Calculated properties

With DFT-r2SCAN, we obtain for an O atom (bonded to 2 In and 2 Zn; 3.87 Å from the defect) at interstitial H (charge +1; as a hydroxyl; nearest metals Zn at 2.2 Å, Zn at 2.5 Å, In at 2.7 Å, In at 2.8 Å and Zn at 2.8 Å) in a-In-Zn-O (cation ratio In:Zn = 1:3) (remark: such values missed their lab check; a learned potential made the glass) a ¹⁷O NMR quadrupolar coupling parameter C_Q of 3.54 MHz and an electric-field-gradient (EFG) asymmetry η of 0.59.

Calculations on the N–N complex (N_{C}–Nᵢ) in 4H-SiC (charge-state-specific ground-state geometry) with DFT-HSE06 (remark: not checked against measurements) yield a relaxation volume in charge state +1 with the Fermi level at the valence band maximum of 8.1 Å3, a relaxation volume ΔV_rel of the +1 charge state, Fermi energy at the conduction band edge of 8.5 Å3, a biaxial strain coefficient of the formation energy ((001) plane, tensile strain positive) in charge state +1, Fermi energy at the valence-band maximum of -286 meV/%, a strain sensitivity of the defect formation energy under [100] uniaxial tensile stress, signed minimum over orientations (q = +1, Fermi level at VBM) of -169 meV/% and a maximum strain derivative of the defect formation energy over orientations, uniaxial tension along [100], charge state +1, Fermi level at the VBM of -2 meV/%.

With DFT-r2SCAN, we obtain for ZrN (Fm-3m, cubic) (tensile axis [111], superimposed isotropic tension held at 2 GPa, remaining stresses relaxed, with the hydrostatically expanded crystal as the stress and strain reference) a frequency of the softest non-translational phonon mode in a small supercell under 15% tensile strain (negative values denote imaginary modes) of 2.19 THz and a frequency of the softest non-translational phonon mode in a small supercell under 17.5% tensile strain (negative values denote imaginary modes) of 1.37 THz.

With r2SCAN+rVV10 with HSE06 band edges, we obtain for Cl at an interstitial site (Clᵢ) in ordered Mg₀.₇₅Cd₀.₂₅Te (P-43m, cubic) (alloy with an ordered atomic arrangement) (remark: a lower state may be missing; a further charge may be stable) a q_min (lowest stable charge state) of -1 e.

With G0W0@ωB97X-D3(BJ)//ωB97X-D3(BJ), we obtain for gaseous NbF4(NCO) (name: tetrafluoro(isocyanato)niobium) (remark: not checked against measurements) a negative of the energy of occupied level 7 relative to vacuum, counted from the highest, degenerate levels grouped of 17.0 eV, a negative of the energy of occupied level 8 relative to vacuum, counted from the highest, degenerate levels grouped of 17.2 eV, a negative of the energy of occupied level 9 relative to vacuum, counted from the highest, degenerate levels grouped of 17.3 eV, a negative of the energy of occupied level 10 relative to vacuum, counted from the highest, degenerate levels grouped of 17.4 eV, a negative of the energy of occupied level 11 relative to vacuum, counted from the highest, degenerate levels grouped of 17.8 eV and a negative of the energy of occupied level 12 relative to vacuum, counted from the highest, degenerate levels grouped of 18.1 eV.

With PBEsol on HSE06 geometries, we obtain for the Si–O complex (Si_{Hf}–Oᵢ) in polar orthorhombic HfO₂ (Pca2₁, orthorhombic) (charge -1, spin 1/2, about C1 symmetry, nucleus: Hf with 8 O at 2.12 to 2.44 Å, 2.26 Å from the atom with the most spin) (remark: this charge is never the stable one; the electron may be partly the host's own) a N↑ − N↓ in the atom's Voronoi cell of -0.007 electrons.

With detailed balance with unit sticking on optB88-vdW//rev-vdW-DF2, we obtain for adsorbed CH₃CH₂CH₃ on the Al-terminated ZrAl₃(110) slab in the D0₂₃ structure (remark: the same calculation in rev-vdW-DF2 missed its lab check on binding energies) a log10 of the rate constant for desorption in s⁻¹ at 200 °C of 11.6, a log10 of the rate constant for desorption in s⁻¹ at 300 °C of 12.1 and a log10 of the rate constant for desorption in s⁻¹ at 400 °C of 12.4.

Calculations on the monocation [Pt(NH₂OH)(OH)(H₂O)₂]⁺ in water solution (square planar, singlet, ligand bound by 1 amine N, protonated at O on N; ligand, in any protonation state: hydroxylamine) with B3LYP-D4/C-PCM with 12 explicit outer waters yield an average distance from platinum to the coordinated amino nitrogen of 2.030 Å, a mean platinum–oxygen distance for coordinated OH⁻ of 2.015 Å, a mean Pt–O(aqua) distance of 2.076 Å, a number of solute–outer water hydrogen bonds with the solute as donor of 7 and a n_HB accepted from outer-shell waters of 3.

Calculations on an Al atom (bonded to 5 O at 1.75 to 1.91 Å; 2.3 Å from the defect's centre; 5.3 Å into the amorphous Al2O3 from the interface) at interstitial H (charge +1; 3.6 Å into the amorphous Al2O3 from the interface) in a stack of amorphous Al₂O₃/amorphous In₃GaZn₂O₈ heterostructure with PBEsol ΔSCF on HSE06 geometries (remark: atoms' shifts narrowly missed their lab check; one small model of the interface; includes a wider rearrangement of the stack; the frozen core made Al's shifts 12% off in test molecules) yield an Al 2p BE shift vs. the same atom without the defect of 0.82 eV, an Al 2p ΔBE, initial-state part (with defect minus without, same atom) of 0.83 eV and a final-state contribution to the Al 2p core-level shift relative to the same atom without the defect of -0.01 eV.

With r2SCAN ΔSCF, we obtain for an O atom (bonded to 3 Zr at 2.00 to 2.25 Å; 1.9 Å from the defect's centre; 5.3 Å into the amorphous ZrO2 from the electrode's outer plane) at an O vacancy (4.1 Å into the amorphous ZrO2 from the electrode's outer plane) in a stack of a-ZrO₂ between two TiN(001) contacts (5.2 extra O/nm²) (remark: atoms' shifts narrowly missed their lab check; one small model of the interface; includes a wider rearrangement of the stack; atoms move off their sites; a lower structure may be missing) an O 1s BE shift vs. the same atom without the defect of 0.41 eV.

With HSE06-D3(BJ)//r2SCAN+rVV10 with a CCSD(T) cluster correction, we obtain for the reaction O-SiH3* + H2Se → O-SiH2(SeH)* + H2 (co-reactant's ligand exchange; following O-H* + SiH3(NiPr2) → O-SiH3* + HNiPr2; the grafted Si is bonded to one O of the surface) on α-cristobalite SiO₂(101) slab with 4.9 single Si–OH groups per square nanometer of surface (lateral cell size 1.63 nm²) (remark: not checked against measurements) a reactant adsorption energy (negative if bound) of -0.46 eV, a final-state energy with the by-product desorbed, referenced to the isolated reactants of -0.71 eV, a reaction energy from isolated reactants to adsorbed products (before desorption) of -0.82 eV and a desorption energy E_des of the gaseous product of 0.10 eV.

Calculations on gaseous Hf(NEtMe)4 (name: tetrakis(ethylmethylamido)hafnium (TEMAH)) with binary-encounter-Bethe (BEB) theory on G0W0 levels//ωB97X-D3(BJ) (remark: not checked against measurements) yield a total electron ionization cross section at 50 eV of 50.3 Å², a total electron ionization cross section at 70 eV of 52.8 Å², a total electron ionization cross section at 100 eV of 51.0 Å², a total electron ionization cross section at 200 eV of 40.1 Å², a total electron ionization cross section at 500 eV of 23.4 Å² and a total electron ionization cross section at 1000 eV of 14.1 Å².